First-principles data

Hf3Zr4Ge [#25]; LDA (remark: doubtful: it includes the strain energy of another functional's geometry); E_f -0.1 eV per atom
Sr2TiHfO6 [P4/mmm]; MACE-MPA-0 (machine-learned potential); E_f -3.4 eV per atom
HfTi2GeO8 [Cm]; vdW-DF2; E_f -3.0 eV per atom
4H-SiC [P63mc], started as P63mc; LAK (remark: doubtful: it includes the strain energy of another functional's geometry); E_f -0.3 eV per atom; vs experimental value: formation enthalpy = -66.6 kJ/mol (4H)
ZrTa3Si4 [#25]; r2SCAN (remark: doubtful: it includes the strain energy of another functional's geometry); E_f -0.3 eV per atom
NbSiC2 [P3m1]; optB86b-vdW; E_f 0.0 eV per atom
ordered Ta0.5Nb0.5P [#51]; SevenNet-l3i5 (machine-learned potential); E_f -0.6 eV per atom
CoPdSi2 [#99]; PBE; E_f -0.4 eV per atom